First-principles data

Crystal, Space group, Functional, Volume [Å³ per atom]
Ba8Sr2Au intermetallic, "C2/m, #12", r²SCAN, 60.6